DFT results

mercury tungstate (HgWO4) (space group #15) was studied in r2SCAN+D4, where its lowest optic-mode frequency ω_opt,min equals 61 1/cm, its highest Γ-point phonon frequency including LO–TO splitting equals 957 1/cm, its total hyperbolic bandwidth equals 466 1/cm and its frequency of the softest polar mode equals 61 1/cm.